First-principles data

Sr3Fe2B4C4AsP [Aea2] (spins: c) was studied in r2SCAN with spin-orbit coupling, where its r2SCAN Weyl node separation Δk for the nodes nearest E_F equals 0.00 Å⁻¹.
Zn7Fe22O40 [Cm] was studied in r2SCAN+U, where its energy gain of the most stable spin configuration, collinear or otherwise, over ferromagnetic alignment equals 92 meV per magnetic atom.